Computed values

A (010) slab of Hf2NbWC4 (C2/m, #12) (7.9 Å thin film) was studied in DFT (r2SCAN), where its mean distance to the nearest neighbour equals 2.127 Å, its distance between the film's outermost nuclei equals 6.405 Å and its shortest distance between two atoms equals 2.012 Å.
Within DFT (r2SCAN), an aluminum dopant on a tin site (AlSn) in La6Sn2NO (Fm-3m, #225) (site fraction 1/8) (remark: doubtful) is found to have a substitution energy of 1.23 eV.
Hf2ZnC (R-3m, #166) was studied in PET-MAD-S 1.6 (machine-learned potential), where its elastic constant C44 equals 79.68 GPa, its Poisson's ratio (Hill average) equals 0.201, its longitudinal speed of sound in a polycrystal equals 4.602 km/s, its transverse speed of sound in a polycrystal equals 2.816 km/s and its elastic Debye temperature equals 367.1 K.
A sheet of VNi2Te3 (P21/m, #11) (1L) was studied in rVV10, where its formation energy equals -0.14 eV per atom.
Within DFT-PBEsol, the neutral sulfur vacancy (VS) (site 3 of 4) in a sheet of Hf2ZrS4Se2 (cell size N_atoms = 27) (remark: doubtful) is found to have a work function of 5.02 eV.
Within WC, TiTa2Si2 (P4/mbm, #127) is found to have a density of states within about 0.4 eV of the Fermi level of 0.368 states/eV per atom.
Ti substituting for Mo in TaVMoRu (P4mm) (1 in 8) was studied in hybrid DFT (HSE06), where its substitution energy equals 0.57 eV.
A (010) slab of NbMo5 (C2/m, #12) (4.5 Å thin film) was studied in DFT-PBEsol, where its density of states within about 0.2 eV of the Fermi level equals 1.191 states/eV per atom.
Within DFT-PBEsol, ordered Mg0.75Zn0.25Ga (Immm, #71) is found to have a formation energy of -0.07 eV per atom.
Within DFT (r2SCAN), a neutral gallium interstitial (Ga_i) in ordered In0.75Ga0.25P0.25Sb0.75 (R3m, #160) (cell size N_atoms = 32) (remark: doubtful: the result may have an error that comes from the set-up or the analysis) is found to have a largest shift of a host atom of 2.648 Å.
ordered Mg0.5Zn0.5CN2 (I212121, #24) was studied in mBJ, where its mean electron effective mass equals 0.94 electron masses.
Within mBEEF, SnMoSe4 (Cm, #8) is found to have a density of states within about 0.2 eV of the Fermi level of 0.427 states/eV per atom.
ScAgCrWO8 (I-4m2, #119) was studied in B3PW91, where its computed band gap equals 2.13 eV.
Within OFR2, a lead dopant on a tin site (PbSn) (site 3 of 4) in MgLa2Sn9 (P4/mmm, #123) (site fraction 1/18) is found to have a density of states within about 0.4 eV of the Fermi level of 0.510 states/eV per atom.
Within DFT-PBEsol, a (110) slab of PdNiZnIn (F-43m, #216) (4.3 Å thin film) is found to have a density of states within about 0.2 eV of the Fermi level of 0.531 states/eV per atom.
CuRe2Co3Si3 (Amm2, #38) was studied in SCAN+rVV10, where its density of states within about 0.4 eV of the Fermi level equals 0.865 states/eV per atom.
Within mTASK, Cs2HfBr2Cl3I (Fmm2, #42) (remark: doubtful) is found to have a mean electron effective mass of 2.07 electron masses.
Within DFT (r2SCAN), a silicon dopant on a zinc site (SiZn) in chalcopyrite ZnGeP2 (I-42d, #122) (site fraction 1/8) is found to have a lattice constant a of 5.479 Å, a lattice constant c of 10.61 Å, a mean distance from the doped site to its 4 nearest neighbours of 2.260 Å and a change in volume per atom of -0.014 %.
A (100) slab of Ni5O8 (C2/m, #12) (4.5 Å thin film) was studied in hybrid DFT (HSE06) (remark: not the ground state), where its net magnetic moment equals 0.31 μB per atom.
VTe2H (R3m, #160) was studied in HSE06+D3, where its mean electron effective mass equals 0.58 electron masses.
Neutral arsenic on the aluminum site (AsAl) (next to 1 As and 3 P) in ordered In0.5Al0.5P0.375As0.625 (Cm, #8) (relative to the pure elements, supercell of 32 atoms) was studied in DFT-PBEsol, where its formation energy equals 2.28 eV.
A (110) slab of Ti2Mo2Ru (I4/mmm, #139) (6.5 Å thin film) was studied in PET-MAD-S 1.6 (machine-learned potential), where its surface energy equals 2.85 J/m².
NbV3O10 (P1, #1) was studied in hybrid DFT (HSE06) (remark: doubtful: it relaxed to a cell whose proportions differ from the given one's by over 8%), where its volume equals 13.3 Å³ per atom.
A gallium dopant on an indium site (GaIn) in Ti2InN (R-3m, #166) (site fraction 1/7) was studied in mBEEF, where its density of states within about 0.4 eV of the Fermi level equals 0.531 states/eV per atom.
Within hybrid DFT (HSE06), SrNiSi (P213, #198) is found to have a density of states within about 0.4 eV of the Fermi level of 0.210 states/eV per atom.
Ru2Co3Ni9Zn2 (Fmm2, #42) was studied in MACE-MPA-0 (machine-learned potential), where its bulk modulus equals 192 GPa.
Within HISS, LiBeN (P21/c, #14) is found to have a computed widest gap near the Fermi level of 4.594 eV and a computed gap between filled and empty levels of 4.594 eV.
Within DFT-PBEsol, ordered Hg0.25Zn0.5Cd0.25S (Pm, #6) is found to have a mean electron effective mass of 0.10 electron masses.
The (010) surface of Y2CuAl3 (Cm) (6.6 Å film) was studied in r2SCAN+SOC, where its density of states within about 0.2 eV of the Fermi level equals 0.583 states/eV per atom.
Within rev-vdW-DF2, a (100) slab of YPd2Ge2 (I4/mmm, #139) (8.4 Å thin film) is found to have a density of states within about 0.2 eV of the Fermi level of 0.605 states/eV per atom.
A (010) slab of VWAsP (Pmn21, #31) (11.4 Å thin film) was studied in SevenNet-0 (machine-learned potential), where its surface energy equals 1.57 J/m².
A neutral S-on-Sn antisite (site 1 of 3) in TiSn3NbS10 (P3m1) (45-atom cell, from the pure elements) was studied in DFT (r2SCAN) (remark: doubtful: it includes the strain energy of another functional's geometry), where its formation energy equals 3.06 eV.